C in Fd-3m, Y on C's site, in its lowest form at each charge
functional: HSE06
transition level above the valence band top at a hydrostatic volume change of -1.5% (0/-1): 2.397 eV
transition level above the valence band top at a hydrostatic volume change of +1.5% (0/-1): 2.359 eV
transition level above the valence band top at -2% biaxial strain in the (001) plane in the most favourable orientation (0/-1): 2.312 eV
transition level above the valence band top at +2% biaxial strain in the (001) plane in the most favourable orientation (0/-1): 2.121 eV
transition level above the valence band top at -1% strain under uniaxial stress along [110] in the most favourable orientation (0/-1): 2.466 eV
transition level above the valence band top at +1% strain under uniaxial stress along [110] in the most favourable orientation (0/-1): 2.445 eV

wurtzite AlN in P63mc, no. 186, interstitial C, ground-state structure at each charge state q
functional: HSE06
remark: the spin is unsure; not checked against measurements
transition level above the valence band top at a hydrostatic volume change of -1.5% (+1/0): 2.798 eV
transition level above the valence band top at a hydrostatic volume change of +1.5% (+1/0): 2.805 eV
transition level above the valence band top at -2% biaxial strain in the (001) plane (+1/0): 2.909 eV
transition level above the valence band top at +2% biaxial strain in the (001) plane (+1/0): 2.616 eV
transition level above the valence band top at -1% strain under uniaxial stress along [100] in the most favourable orientation (+1/0): 2.832 eV
transition level above the valence band top at +1% strain under uniaxial stress along [100] in the most favourable orientation (+1/0): 2.770 eV

α-Al2O3 in R-3c, no. 167, As on the Al site, ground-state structure at each charge state q
functional: HSE06
remark: not checked against measurements
transition level above the valence band top at a hydrostatic volume change of -1.5% (+2/0): 3.825 eV
transition level above the valence band top at a hydrostatic volume change of +1.5% (+2/0): 3.667 eV
transition level above the valence band top at -2% biaxial strain in the (001) plane (+2/0): 3.894 eV
transition level above the valence band top at +2% biaxial strain in the (001) plane (+2/0): 3.371 eV
transition level above the valence band top at -1% strain under uniaxial stress along [100] (+2/0): 3.770 eV
transition level above the valence band top at +1% strain under uniaxial stress along [100] (+2/0): 3.677 eV

monoclinic InGaZnO4 in P2/m, no. 10, N–Si complex (N_O–Si_Ga), cation-ordered structure, lowest-energy configuration for each charge state
functional: HSE06
remark: the supercell may bias an open shell's anisotropy; not checked against measurements
transition level above the valence band top at a hydrostatic volume change of -1.5% (+2/+1): 0.633 eV
transition level above the valence band top at a hydrostatic volume change of +1.5% (+2/+1): 0.797 eV
transition level above the valence band top at -2% biaxial strain in the (001) plane (+2/+1): 0.675 eV
transition level above the valence band top at +2% biaxial strain in the (001) plane (+2/+1): 0.744 eV
transition level above the valence band top at -1% strain under uniaxial stress along [100] (+2/+1): 0.693 eV
transition level above the valence band top at +1% strain under uniaxial stress along [100] (+2/+1): 0.746 eV